According to DFT (PBEsol), cubic Ca2Al3O6 (space group I-43m, cubic) has an average linear CTE at 300 K from full quasi-harmonic PBEsol calculations of 4.2 10⁻⁶/K and an absolute ratio of negative- to positive-Grüneisen mode contributions to thermal expansion at 300 K (PBEsol) of 30 %.
According to DFT (PBEsol), rhombohedral Eu2Cu3Ag6In8 (space group R-3m, rhombohedral) has an average linear CTE at 300 K from full quasi-harmonic PBEsol calculations of 23.0 10⁻⁶/K and an absolute ratio of negative- to positive-Grüneisen mode contributions to thermal expansion at 300 K (PBEsol) of 0.00 %.
According to DFT (PBEsol), α-TbB3O6 has an average linear CTE at 300 K from full quasi-harmonic PBEsol calculations of 9.5 10⁻⁶/K, an absolute ratio of negative- to positive-Grüneisen mode contributions to thermal expansion at 300 K (PBEsol) of 0.00 %, a min. CLTE over all directions (PBEsol, T = 300 K) of -2.5 10⁻⁶/K and a highest principal thermal expansivity at 300 K calculated with the PBEsol functional of 18.8 10⁻⁶/K.
At the DFT (PBEsol) level, Zn2SiO4-II shows an average linear CTE at 300 K from full quasi-harmonic PBEsol calculations of 2.2 10⁻⁶/K and an absolute ratio of negative- to positive-Grüneisen mode contributions to thermal expansion at 300 K (PBEsol) of 42 %. In experiments on Zn2SiO4 (R-3), the linear thermal expansion coefficient is 2.95 10⁻⁶/K (298 to 773 K).